* CaAgAuSn [No. 216]: r²SCAN electrons per atom (filled shells, Sn 5p) 3.5, band centre from the Fermi level (filled shells, Sn 5p) -2.86 eV
* Cs3Ag2PdF9 [No. 164]: r²SCAN electrons per atom (filled shells, F 2p) 5.7, band centre from the valence band top (filled shells, F 2p) -3.92 eV
* ordered Cs0.8Rb0.2Cl [No. 71]: r2SCAN+rVV10 electrons per atom (filled shells, Cs 5p) 6.0, band centre from the valence band top (filled shells, Cs 5p) -5.80 eV, electrons per atom (filled shells, Rb 4p) 6.0, band centre from the valence band top (filled shells, Rb 4p) -8.35 eV, electrons per atom (filled shells, Cl 3p) 5.8, band centre from the valence band top (filled shells, Cl 3p) -0.29 eV
* Sr2NiCmO6 [Fm-3m]: r2SCAN+U electrons per atom (filled shells, O 2p) 4.9, band centre from the valence band top (filled shells, O 2p) -2.41 eV
* LaCo3Si2 [P6/mmm]: r²SCAN electrons per atom (filled shells, La 5d) 2.4, band centre from the Fermi level (filled shells, La 5d) -2.91 eV, electrons per atom (filled shells, La 4f) 0.2, band centre from the Fermi level (filled shells, La 4f) -1.86 eV, electrons per atom (filled shells, Co 3d) 8.0, band centre from the Fermi level (filled shells, Co 3d) -1.79 eV
* C18H34N4O10U [No. 2]: r2SCAN+rVV10 electrons per atom (filled shells, U 5f) 2.6, band centre from the valence band top (filled shells, U 5f) -2.04 eV, electrons per atom (filled shells, C 2p) 3.0, band centre from the valence band top (filled shells, C 2p) -3.99 eV, electrons per atom (filled shells, O 2p) 4.4, band centre from the valence band top (filled shells, O 2p) -3.29 eV
* InGeTe3 [No. 11]: r2SCAN+rVV10 electrons per atom (filled shells, In 5s) 1.2, band centre from the Fermi level (filled shells, In 5s) -5.91 eV, electrons per atom (filled shells, In 5p) 1.7, electrons per atom (filled shells, Ge 4s) 1.7, band centre from the Fermi level (filled shells, Ge 4s) -7.83 eV, electrons per atom (filled shells, Ge 4p) 2.3
* KCOF3 [P21/c]: r²SCAN electrons per atom (filled shells, F 2p) 5.4, band centre from the valence band top (filled shells, F 2p) -3.80 eV
* N2H9InP2O8 [Fdd2]: r²SCAN electrons per atom (filled shells, In 5p) 0.8, band centre from the valence band top (filled shells, In 5p) -4.56 eV, electrons per atom (filled shells, P 3p) 1.1, band centre from the valence band top (filled shells, P 3p) -4.66 eV, electrons per atom (filled shells, O 2p) 5.0, band centre from the valence band top (filled shells, O 2p) -2.44 eV
* Nb12InSb3 [No. 47]: r²SCAN electrons per atom (filled shells, Sb 5s) 1.3, band centre from the Fermi level (filled shells, Sb 5s) -10.55 eV, electrons per atom (filled shells, Sb 5p) 3.3, band centre from the Fermi level (filled shells, Sb 5p) -4.13 eV
* MgSbO2Br [No. 11]: r2SCAN+rVV10 electrons per atom (filled shells, Br 4p) 5.6, band centre from the valence band top (filled shells, Br 4p) -2.42 eV
* Na2P2S6 [No. 11]: r²SCAN electrons per atom (filled shells, P 3p) 2.8, electrons per atom (filled shells, S 3p) 4.6, band centre from the valence band top (filled shells, S 3p) -2.14 eV
* La2MgPd3Sn4 [No. 115]: r²SCAN electrons per atom (filled shells, Sn 5s) 1.4, band centre from the Fermi level (filled shells, Sn 5s) -7.60 eV, electrons per atom (filled shells, Sn 5p) 2.9, band centre from the Fermi level (filled shells, Sn 5p) -2.65 eV
* Zr4InC2As [No. 187]: r²SCAN electrons per atom (filled shells, Zr 4d) 2.9, electrons per atom (filled shells, In 5s) 1.2, band centre from the Fermi level (filled shells, In 5s) -5.11 eV, electrons per atom (filled shells, In 5p) 2.2, band centre from the Fermi level (filled shells, In 5p) -2.03 eV, electrons per atom (filled shells, C 2p) 3.3
* Y6Rh5Ag [Immm]: r²SCAN electrons per atom (filled shells, Y 4d) 2.0, band centre from the Fermi level (filled shells, Y 4d) -2.42 eV, electrons per atom (filled shells, Rh 4d) 8.4, band centre from the Fermi level (filled shells, Rh 4d) -2.42 eV, electrons per atom (filled shells, Ag 4d) 9.7, band centre from the Fermi level (filled shells, Ag 4d) -5.61 eV
* RbZn4P3 [No. 123]: r²SCAN electrons per atom (filled shells, Rb 4p) 6.0, band centre from the valence band top (filled shells, Rb 4p) -11.76 eV, electrons per atom (filled shells, Zn 3d) 10, band centre from the valence band top (filled shells, Zn 3d) -7.42 eV, electrons per atom (filled shells, P 3p) 4.7, band centre from the valence band top (filled shells, P 3p) -2.83 eV
* Ag2ZnSnTe4 [No. 82]: r2SCAN+rVV10 electrons per atom (filled shells, Ag 4d) 9.9, band centre from the valence band top (filled shells, Ag 4d) -3.99 eV, electrons per atom (filled shells, Zn 3d) 10, band centre from the valence band top (filled shells, Zn 3d) -7.23 eV, electrons per atom (filled shells, Sn 5s) 1.4, band centre from the valence band top (filled shells, Sn 5s) -8.29 eV
* Ho2Mn12P7 [No. 174]: r²SCAN electrons per atom (filled shells, Ho 5d) 2.5, band centre from the Fermi level (filled shells, Ho 5d) -3.42 eV, electrons per atom (filled shells, Mn 3d) 5.8, band centre from the Fermi level (filled shells, Mn 3d) -2.76 eV, electrons per atom (filled shells, P 3p) 4.0, band centre from the Fermi level (filled shells, P 3p) -4.81 eV
* Ag7Sb9O25 [No. 160]: r²SCAN electrons per atom (filled shells, Ag 4d) 9.9, band centre from the valence band top (filled shells, Ag 4d) -1.79 eV, electrons per atom (filled shells, Sb 5s) 0.8, band centre from the valence band top (filled shells, Sb 5s) -8.86 eV, electrons per atom (filled shells, Sb 5p) 1.1, band centre from the valence band top (filled shells, Sb 5p) -5.40 eV
* CsLa(CO3)2 [No. 15]: r²SCAN electrons per atom (filled shells, Cs 5p) 6.0, band centre from the valence band top (filled shells, Cs 5p) -6.13 eV, electrons per atom (filled shells, La 5d) 1.1, band centre from the valence band top (filled shells, La 5d) -3.78 eV, electrons per atom (filled shells, La 4f) 0.2, band centre from the valence band top (filled shells, La 4f) -2.20 eV
* ZnNiCr4O8 [Cm]: r2SCAN+U electrons per atom (filled shells, O 2p) 5.1, band centre from the valence band top (filled shells, O 2p) -3.83 eV
* Ba2NiZn3Ge4 [P-4m2]: r²SCAN electrons per atom (filled shells, Ba 5p) 6.0, band centre from the Fermi level (filled shells, Ba 5p) -13.30 eV, electrons per atom (filled shells, Ni 3d) 8.9, band centre from the Fermi level (filled shells, Ni 3d) -1.42 eV, electrons per atom (filled shells, Zn 3d) 10, band centre from the Fermi level (filled shells, Zn 3d) -7.50 eV
* LaNiSn2 [No. 63]: r²SCAN electrons per atom (filled shells, La 5d) 2.2, band centre from the Fermi level (filled shells, La 5d) -2.29 eV, electrons per atom (filled shells, La 4f) 0.2, band centre from the Fermi level (filled shells, La 4f) -1.52 eV, electrons per atom (filled shells, Ni 3d) 8.9, band centre from the Fermi level (filled shells, Ni 3d) -1.91 eV
* K2SrV4O12 [No. 125]: r²SCAN electrons per atom (filled shells, K 3p) 6.0, band centre from the valence band top (filled shells, K 3p) -10.82 eV, electrons per atom (filled shells, V 3d) 2.9, band centre from the valence band top (filled shells, V 3d) -2.89 eV, electrons per atom (filled shells, O 2p) 4.8, band centre from the valence band top (filled shells, O 2p) -1.85 eV